First-principles data

Formula	Functional	Remark	Result
cubic NiAl(111) deposited on rhombohedral Al2O3(0001)	r²SCAN+rVV10 with HSE06 band edges	this method failed a lab check: a barrier's change between two metals on one substrate	electron barrier 3.46 eV; hole barrier 4.74 eV
α-Pt2Si(101) deposited on eulytite-type Bi4Ge3O12(110), lattice match 2	r²SCAN+rVV10 with HSE06 band edges	this method failed a lab check: a barrier's change between two metals on one substrate	electron barrier 2.69 eV; hole barrier 1.89 eV
cubic Xe(111) deposited on trigonal SrMg2As2(0001), lattice match 3	r²SCAN+rVV10	-	work of separation 0.150 J/m²; shortest distance across 3.50 Å; interface dipole -0.376 eV
cubic MgPd(110) deposited on rhombohedral NdAlO3(10-14)	r²SCAN+rVV10	this method failed a lab check: work of separation	work of separation 1.49 J/m²